Sr5Al5Sn in P-6m2 by rev-vdW-DF2 (remark: doubtful) => average DOS within approximately ±0.4 eV of the Fermi level 0.418 states/eV per atom
ScZrSi in P-62m, neutral Sc-on-Si antisite defect (next to 6 Sc and 3 Zr), 27-atom host supercell by LDA => average DOS within approximately ±0.4 eV of the Fermi level 1.012 states/eV per atom